First-principles data

compound & space group & system & functional & ∫(ρ↑ − ρ↓) dV over the atom's Voronoi cell [electrons] \\
\hline
diamond cubic Si & Fd3̄m, #227 & substitutional Mn impurity (MnSi), charge -2, spin 5/2, about Td symmetry, nucleus: Si with 4 Si at 2.34 to 2.36 Å, 5.96 Å from the atom with the most spin, mean of 12 alike & PBEsol on HSE06 geometries & 0.012 \\